Q: What does r2SCAN meta-GGA give for barium hafnium titanium nitride (Ba2HfTiN4) [P4mm] (T = 300 K)?
A: The frequency below which heat is carried in 100 nm grains (50%) is 85 cm-1 and the frequency below which heat is carried in 100 nm grains (90%) is 383 cm-1.

Q: What does r2SCAN meta-GGA give for Sr6HoSc(BO3)6 [R-3] (T = 300 K)?
A: The frequency below which heat is carried in 100 nm grains (50%) is 53 cm-1 and the frequency below which heat is carried in 100 nm grains (90%) is 208 cm-1.

Task: estimate the r2SCAN meta-GGA result for Si [C2/m] (at 600 K).
Answer: frequency below which heat is carried in 100 nm grains (50%) 133 cm-1 and frequency below which heat is carried in 100 nm grains (90%) 271 cm-1

Task: estimate the r2SCAN meta-GGA result for CaAl2Ge2O8 [P-3] (T = 600 K).
Answer: frequency below which heat is carried in 100 nm grains (50%) 75 cm-1 and frequency below which heat is carried in 100 nm grains (90%) 300 cm-1